Calculated properties

When an O atom (bonded to 2 In and 2 Zn; 3.29 Å from the defect) at an O vacancy with one H 4.2 Å away (charge -1; as H on metal; the missing O was bonded to 1 In and 3 Zn; the metals nearest to the vacant site are Ga at 1.5 Å, In at 1.8 Å, Zn at 2.5 Å, Zn at 2.6 Å and Zn at 3.3 Å) in amorphous In-Ga-Zn-O (In:Ga:Zn = 1:1:4) is calculated with r²SCAN (remark: such values missed their lab check; a learned potential made the glass; metals trap two of the electrons, and in HSE06 such forms are almost never as stable as charge +1), the oxygen-17 quadrupolar coupling C_Q is -2.17 MHz and the electric field gradient asymmetry parameter is 0.59.

When a single interstitial Ni atom in a-HfAl2O5 (charge state +1, EF at midgap, averaged over the lowest-energy site of each cell) is calculated with PBEsol on r2SCAN geometries (remark: not checked against measurements; a learned potential made the glass; the glass settled further in some cells), the solution energy relative to bulk Ni is 1.61 eV and the solution energy with a gas-phase Ni atom as reference is -3.85 eV.

We ran rev-vdW-DF2//r2SCAN+rVV10 on the removal of one surface atom as IrF4(g) on Ir(111)-O(2×2) at θ_O = 1/4 ML in fcc sites, after 7.9 nm⁻² of F adsorb (1.02 nm² surface cell) (remark: not checked against measurements; a rebuilt layer, which a real surface needn't reach; an upper bound) and found that its energy of removal at the most favourable site found, using surface ligands where any are needed is 4.64 eV.

We ran ωB97X-D3(BJ) on the transition state of the gas-phase oxidative addition Rh(MeCp) + CH3OH → RhH(CH3O)(MeCp) (triplet PES) and found that its absolute frequency of the imaginary mode is 1192 cm^-1, its sum of Hirshfeld atomic charges Σq over the fragment from reactant 1 is 0.14 e and its spin density summed over the first reactant's atoms is 1.71.

When TaF* → Ta* + F* on TaSi2(10-12), Si termination, Cl precoverage 3.9 nm⁻² (surface cell area 1.53 nm²) is calculated with optB88-vdW//rev-vdW-DF2 (remark: this method puts whole depositions too far uphill; an adsorbed state may be short-lived), the reaction energy with each species adsorbed separately is 1.17 eV.

When Sn at the La position in hexagonal La2O3 (net magnetization 1 μB (q = -2), 0 μB (q = -3)) is calculated with r²SCAN (remark: one charge is never the lowest (negative U); the same atoms are lower as another defect; this method missed its lab check), the E(2−/3−) - E_VBM is 3.57 eV and the E_CBM - E(2−/3−) is 0.66 eV.

We ran rev-vdW-DF2 on an ordered monolayer of the sulfonic acid C10H5F17O3S (R-SO3H → RSO3* + H*, R = 1H,1H,2H,2H-perfluorodecyl, H* on a surface anion) on bare m-HfO2(001) surface (remark: this kind of calculation missed its lab check; at one density or more, includes a rearrangement of the surface) and found that its molecular areal density of lowest energy per molecule (candidates 1.9, 2.53 and 3.79) is 1.90 molecules/nm².

We ran PBEsol on HSE06 geometries on O on N's site next to O on N's site in wurtzite AlN (space group P63mc) (charge +1, spin 1/2, about Cs symmetry, nucleus: Al with 2 N at 1.88 to 1.91 Å and 2 O at 1.99 to 2.00 Å, with the most spin) (remark: this charge is never the stable one) and found that its ²⁷Al nuclear quadrupole coupling constant (NQCC) is 12.1 MHz and its ∫(ρ↑ − ρ↓) dV over the atom's Voronoi cell is 0.231 electrons.